We ran LAK on r2SCAN geometries on an H atom (of a hydroxyl; nearest O at 0.977 and 1.99 Å; its O has Zn at 2.03 Å (which has 5 O), In at 2.14 Å (3 O)) at interstitial H (charge -1; as a hydroxyl; nearest metals Zn at 2.5 Å, Ga at 2.5 Å, In at 2.6 Å, In at 2.7 Å and Zn at 3.0 Å) in low-density a-InGaZnO4 (ρ = 5.24 g/cm³) (remark: such values missed their lab check, which had only other elements; a learned potential made the glass; metals trap two of the electrons, and in HSE06 such forms are almost never as stable as charge +1; includes a lasting rearrangement of the glass) and found that its C_Q(²H) is 0.259 MHz and its asymmetry η_Q of the quadrupole coupling tensor is 0.01.
When an H atom (neighbours Ga at 1.63 Å (which has 3 O), In at 2.03 Å (5 O); nearest O at 2.67 and 2.78 Å) at an O vacancy holding one H (charge +1; as H on metal; the missing O was bonded to 3 In and 1 Ga; nearest metals Ga at 1.7 Å, In at 2.2 Å, In at 2.5 Å, Ga at 3.3 Å and In at 3.4 Å) in amorphous indium gallium oxide with an atomic In:Ga ratio of 3:1 is calculated with HSE06 on r2SCAN geometries (remark: such values missed their lab check, which had only other elements; a learned potential made the glass), the C_Q(²H) is 0.070 MHz and the asymmetry η_Q of the quadrupole coupling tensor is 0.32.
When an H atom (neighbours In at 1.85 Å (which has 4 O), Zn at 1.95 Å (4 O); nearest O at 2.60 and 2.79 Å) at an O vacancy holding one H (charge +1; as H on metal; the missing O was bonded to 1 In and 3 Zn; nearest metals Zn at 2.0 Å, In at 2.1 Å, Zn at 2.4 Å, Zn at 2.5 Å and Zn at 3.4 Å) in amorphous In-Ga-Zn oxide (In:Ga:Zn = 3:1:2) is calculated with DFT-r2SCAN (remark: such values missed their lab check, which had only other elements; a learned potential made the glass), the C_Q(²H) is 0.036 MHz and the asymmetry η_Q of the quadrupole coupling tensor is 0.42.
We ran LAK on r2SCAN geometries on an H atom (neighbours Zn at 1.65 Å (which has 3 O), In at 1.84 Å (4 O); nearest O at 2.59 and 2.67 Å) at interstitial H (charge -1; as H on metal; nearest metals Zn at 1.7 Å, In at 1.8 Å, Zn at 2.6 Å, Zn at 3.1 Å and Ga at 3.2 Å) in amorphous indium gallium zinc oxide with an atomic ratio of In:Ga:Zn = 5:1:3 (remark: such values missed their lab check, which had only other elements; a learned potential made the glass; usually not the lowest form at this charge) and found that its C_Q(²H) is 0.066 MHz and its asymmetry η_Q of the quadrupole coupling tensor is 0.48.